Calculated properties

| crystal | space group | case | theory | remark | result |
|---|---|---|---|---|---|
| Y$_4$GeO$_8$ | Pnma | yttrium self-interstitial (Y$_{\mathrm{i}}$), growth conditions giving the lowest defect formation energy | r²SCAN with HSE06 band edges | further charges may be stable | formation energy at the VBM for charge state +3 -3.11 eV; formation energy at the VBM for charge state +2 0.08 eV; formation energy at the VBM for charge state +1 1.93 eV |
| Cu$_2$AlBS$_4$ | I$\bar{4}$ | aluminum vacancy defect (VAl) | r²SCAN with HSE06 band edges | - | unpaired-spin count for q = +2 1; unpaired-spin count for q = +1 0.00; unpaired-spin count for q = -1 0.00; unpaired-spin count for q = -2 1; unpaired-spin count for q = -3 0.00 |